Ra2BaTe3 (No. 164); HSE; net magnetic moment μ 0.00 μB per atom
Mg3Zn12GeF32 (No. 5); HSE; calculated band gap Eg 4.72 eV
NaTa14Nb4S4 (No. 123); r²SCAN; shear modulus 27 GPa; modulus of elasticity in tension 75 GPa
Ti2VN3(131) surface (No. 12); r²SCAN; specific surface energy 1.49 J m⁻²
Ni5Ta3O12 (No. 161); r²SCAN; heat of formation -2.06 eV per atom
Sc6IrO12 (R-3); r²SCAN; volumetric mass density 5.06 g/cm^3; energy above the lowest-energy combination of other phases 3 meV atom⁻¹; cohesive energy Ec 6.62 eV per atom
LiBeVO4 (I-4), gap: HSE06, wavelength: 589, thickness: 500; an independent-particle absorption spectrum (r²SCAN+U, shifted to HSE06's gap); calculated absorption onset relative to the band gap 0.07 eV; real part of the complex refractive index at 589 nm 1.95; birefringence at 589 nm 0.050
Ti2RuIr2Ge2 (No. 122); DD-RSH-CAM with spin-orbit coupling; calculated band gap Eg 0.77 eV